Calculated properties

We ran MACE-MPA-0 (machine-learned potential) on trigonal Ag-Cu-Sn compound AgCuSn$_{2}$ [P$\bar{3}$m1, #164] and found that its G$_{VRH}$ is 18.09 GPa, its aggregate Young's modulus Y (VRH) is 49.04 GPa, its stiffness matrix element C11 is 78.01 GPa, its stiffness matrix element C12 is 51.78 GPa, its stiffness matrix element C13 is 39.35 GPa and its stiffness matrix element C33 is 92.38 GPa.

When galena (lead sulphide) is calculated with HSE06 hybrid DFT, the calculated minimum direct band gap is 0.924 eV. Experiment gives it a smallest direct gap of 0.41 eV (rocksalt, 300 K).